RPBE//rev-vdW-DF2 run on cleavage of fluorine from surface-bound SiH2F2, with SiH2F and F both staying adsorbed, on Mo5Si3(110) terminated by silicon (remark: it probably has a faster way to split) finished: activation barrier from the adsorbed reactant = 1.50 eV, energy of the transition state relative to the gas-phase reactant = 0.94 eV
RPBE//rev-vdW-DF2 run on Rh(acac)(CO)2* → Rh(acac)(CO)* + CO* on Rh(111) with 11.4 Al per nm² preadsorbed, 1.57 nm² cell, acac: acetylacetonate (remark: the surface itself rearranges; a bond is so stretched that an adsorbate may be little more than its pieces; it may split as it lands; the layer has a lower arrangement that the search missed; the search may have missed a lower arrangement of the layer) finished: activation barrier from the adsorbed reactant = 0.85 eV
optB88-vdW//rev-vdW-DF2 run on HCOOH* → COOH* + H* on Ir(111) precovered with 2.9 CH2CHCH2/nm², 1.03 nm² cell (remark: the same calculation in rev-vdW-DF2 missed its lab check on clean surfaces' barriers) finished: activation barrier from the adsorbed reactant = 0.79 eV, reverse activation barrier from the separately adsorbed products = 1.44 eV, energy of the transition state less that on the clean surface, both relative to the gas = 0.16 eV
RPBE//rev-vdW-DF2 run on the reaction CH3CHCHC(CH3)O* → CH3CCHC(CH3)O* + H* on Al/Ru-terminated RuAl(110) finished: activation barrier from the adsorbed reactant = 0.67 eV, energy of the transition state relative to the gas-phase reactant = -0.18 eV
rev-vdW-DF2 run on dissociation SiCl4* → SiCl3* + Cl* on the mixed Ru/Si-terminated RuSi(110) surface (CsCl structure) precovered with 3.1 PF3 per nm², 0.97 nm² cell (remark: this method missed its lab check on clean surfaces' barriers; DFT didn't follow the whole path) finished: activation barrier from the adsorbed reactant = 0.97 eV, energy of the transition state relative to the gas-phase reactant = 0.52 eV
r2SCAN+rVV10//rev-vdW-DF2 run on elementary step Mo((CH3)3CN)2(N(CH3)2)2(ads) → Mo((CH3)3CN)2(CH3NCH2)(N(CH3)2)(ads) + H(ads) on NH-precovered Mo(321) (9.0 NH nm⁻²), 1.67 nm² cell (remark: the same calculation in rev-vdW-DF2 missed its lab check on clean surfaces' barriers; the layer rearranges into a higher form than its reference, and a lower one may exist; it may split as it lands; the search may have missed a lower arrangement of the layer) finished: activation barrier from the adsorbed reactant = 0.83 eV
rev-vdW-DF2 run on cleavage of Si3H8* into SiH3SiHSiH3* + H* on a tetragonal MoSi2(112) slab terminated by Si and pre-covered by 4.0 N(CH3)2 per nm², 1.24 nm² cell (remark: this method missed its lab check on clean surfaces' barriers) finished: activation barrier from the adsorbed reactant = 1.18 eV, reverse activation barrier from the separately adsorbed products = 1.26 eV, energy of the transition state relative to the gas-phase reactant = 0.73 eV, energy of the transition state less that on the clean surface, both relative to the gas = 0.90 eV
optB88-vdW//rev-vdW-DF2 run on the reaction Ru(C2H5)Cp(CO)2* → RuCp(CO)2* + C2H5* on Ru(10-15) precovered with 8.9 NH per nm², 1.69 nm² cell (remark: the same calculation in rev-vdW-DF2 missed its lab check on clean surfaces' barriers) finished: activation barrier from the adsorbed reactant = 1.66 eV, energy of the transition state relative to the gas-phase reactant = 0.11 eV
r2SCAN+rVV10//rev-vdW-DF2 run on reaction Cu(hfac)(cod)* → Cu(CF3C(O)CC(CF3)O)(cod)* + H* on Al-terminated θ-CuAl2(001) precovered with 1.6 CH3CH(CH2)CH3 per nm², 1.83 nm² cell, cod: 1,5-cyclooctadiene, hfac: hexafluoroacetylacetonate (remark: the same calculation in rev-vdW-DF2 missed its lab check on clean surfaces' barriers; the surface itself rearranges; an adsorbed state may be short-lived; it may split as it lands; the layer has a lower arrangement that the search missed; the layer rearranges into a lower form than its reference) finished: activation barrier from the adsorbed reactant = 2.38 eV
RPBE//rev-vdW-DF2 run on dissociation of adsorbed NbF5 into NbF4* and F* on Si-terminated NbSi2(10-12) bearing 6.5 CH3 per nm², 1.53 nm² cell (remark: the surface itself rearranges; an adsorbed state may be short-lived; the layer rearranges into a higher form than its reference, and a lower one may exist; may include a further rebuilding of the surface; only an estimate, as no saddle converged; the reactant is unbound in this method, so this means little) finished: activation barrier from the adsorbed reactant = 2.33 eV
r2SCAN+rVV10//rev-vdW-DF2 run on cleavage of chlorine from surface-bound AlClI3, with AlI3 and Cl both staying adsorbed, on NiAl(100) terminated by aluminum (remark: the same calculation in rev-vdW-DF2 missed its lab check; an adsorbate has partly split) finished: activation barrier from the adsorbed reactant = 0.23 eV
optB88-vdW//rev-vdW-DF2 run on reaction Ni(tmeda)* → Ni* + tmeda* on Si-terminated NiSi2(111) precovered with 5.2 Cl per nm², 1.15 nm² cell, tmeda: tetramethylethylenediamine (remark: the same calculation in rev-vdW-DF2 missed its lab check on clean surfaces' barriers) finished: activation barrier from the adsorbed reactant = 0.82 eV, reverse activation barrier from the separately adsorbed products = 0.69 eV, energy of the transition state less that on the clean surface, both relative to the gas = 0.11 eV
RPBE//rev-vdW-DF2 run on elementary step SiH3OCH(CH3)2* → SiH2OCH(CH3)2* + H* at the Si/Ti-terminated (0001) surface of Ti5Si3 (remark: the program warned about an electronic state; the saddle has no imaginary mode on a rigid slab; the barrier may be too low, as DFT didn't follow the whole path; it probably has a faster way to split; the saddle is mainly another motion than the bond's breaking) finished: activation barrier from the adsorbed reactant = 0.40 eV
RPBE//rev-vdW-DF2 run on reaction Si2H6* → 2 SiH3* on Si-terminated PtSi(011) (axes b < a < c) precovered with 3.8 CH3 per nm², 1.58 nm² cell (remark: the reactant is unbound in this method, so this means little) finished: activation barrier from the adsorbed reactant = 0.92 eV
rev-vdW-DF2 run on the reaction AlH(CH3)2Cl* → Al(CH3)2Cl* + H* on Al-terminated Ni2Al3(10-11) (remark: this method missed its lab check) finished: activation barrier from the adsorbed reactant = 0.38 eV
r2SCAN+rVV10//rev-vdW-DF2 run on decomposition of Si3H8* to SiH3SiH2* + SiH3* on PF3-covered Ni/Si-terminated NiSi(111) at 2.6 PF3/nm², 1.16 nm² cell (remark: the same calculation in rev-vdW-DF2 missed its lab check on clean surfaces' barriers; an adsorbed state may be short-lived; the layer rearranges into a higher form than its reference, and a lower one may exist; a lower path, on which other bonds change too, may exist) finished: activation barrier from the adsorbed reactant = 0.97 eV
optB88-vdW//rev-vdW-DF2 run on reaction Pt(CH3)2(cod)* → Pt(cyclo[CH2CH2CHCHCH2CHCHCH])(CH3)2* + H* on Pt(111), cod: 1,5-cyclooctadiene (remark: the same calculation in rev-vdW-DF2 missed its lab check; it probably has a faster way to split) finished: activation barrier from the adsorbed reactant = 0.49 eV, energy of the transition state relative to the gas-phase reactant = -1.70 eV
RPBE//rev-vdW-DF2 run on the reaction cyclo[CH2CH2CH2CHCHCH]* → chd* + H* on Si/Ti-terminated C54-TiSi2(131) (axes a < b < c), chd: 1,3-cyclohexadiene finished: activation barrier from the adsorbed reactant = 0.62 eV
optB88-vdW//rev-vdW-DF2 run on reaction RhCl3* → RhCl2* + Cl* on Si-terminated MnP-type RhSi(011) (axes b < a < c) precovered with 7.6 CH3 per nm², 1.58 nm² cell (remark: the same calculation in rev-vdW-DF2 missed its lab check on clean surfaces' barriers; the layer rearranges into a higher form than its reference, and a lower one may exist; the search may have missed a lower arrangement of the layer) finished: activation barrier from the adsorbed reactant = 0.24 eV, energy of the transition state relative to the gas-phase reactant = -2.13 eV, energy of the transition state less that on the clean surface, both relative to the gas = 2.32 eV
optB88-vdW//rev-vdW-DF2 run on elementary step Hf(NH3)I2* → Hf(NH2)I2* + H* at the Hf/N-terminated (100) surface of HfN (remark: the same calculation in rev-vdW-DF2 missed its lab check; the barrier may be too low, as DFT didn't follow the whole path) finished: activation barrier from the adsorbed reactant = 0.63 eV
r2SCAN+rVV10//rev-vdW-DF2 run on dissociation of adsorbed SiH2I2 into SiH2I* and I* on Si-terminated TaSi2(10-12) bearing 7.9 CH3 per nm², 1.53 nm² cell (remark: the same calculation in rev-vdW-DF2 missed its lab check on clean surfaces' barriers; the surface itself rearranges; an adsorbed state may be short-lived; it may split as it lands; the layer has a lower arrangement that the search missed; a lower path, on which other bonds change too, may exist; the barrier may be too low, as DFT didn't follow the whole path) finished: activation barrier from the adsorbed reactant = 2.20 eV
rev-vdW-DF2 run on reaction Si2H6* → 2 SiH3* on Si-terminated CoSi2(111) precovered with 1.3 iPr-amd per nm², 1.49 nm² cell, iPr-amd: N,N'-diisopropylacetamidinate (remark: this method missed its lab check on clean surfaces' barriers) finished: activation barrier from the adsorbed reactant = 1.04 eV, reverse activation barrier from the separately adsorbed products = 2.26 eV, energy of the transition state relative to the gas-phase reactant = 0.71 eV
optB88-vdW//rev-vdW-DF2 run on surface step Si3H8* → SiH3SiH2* + SiH3* on Si-terminated tetragonal WSi2(112) with a preadsorbed Cl coverage of 8.0 nm⁻², 1.24 nm² cell (remark: the same calculation in rev-vdW-DF2 missed its lab check on clean surfaces' barriers; the surface itself rearranges; the layer rearranges into a lower form than its reference; the layer has a lower arrangement that the search missed; counts from the reactant's rearranged layer; the top may be too high, as its layer is in a higher form than the reactant's; may include a further rebuilding of the surface) finished: activation barrier from the adsorbed reactant = 2.24 eV
RPBE//rev-vdW-DF2 run on reaction Zr(MeCp)2* → Zr(cyclo[C(CH2)CHCHCHCH])(MeCp)* + H* on Si-terminated ZrSi2(021) (axes c < a < b) finished: activation barrier from the adsorbed reactant = 1.50 eV
rev-vdW-DF2 run on SiHCl3* → SiCl3* + H* step on Co/Si-terminated CoSi(100) carrying 2.6 preadsorbed acetylacetonate (acac) ligands per nm², 1.56 nm² cell, acac: acetylacetonate (remark: this method missed its lab check on clean surfaces' barriers; a lower path may have been missed; DFT didn't follow the whole path) finished: activation barrier from the adsorbed reactant = 0.97 eV, energy of the transition state relative to the gas-phase reactant = 0.44 eV